Q: What does r²SCAN give for hexagonal Ga9Co2Sr (P6/mmm, hexagonal)?
A: The perceptual lightness L* is 83, the CIELAB a* is -1, the yellowness (b*) is 3 and the metric chroma C*ab is 4.